DFT results

Y3Sn7 (Cmmm), (100) surface, 6.5 Å film; r2SCAN+rVV10 (remark: doubtful: the cells may differ in a second way, such as a distortion that only some of them made, so their differences needn't come from the stated change); surface energy γ 1.05 J/m²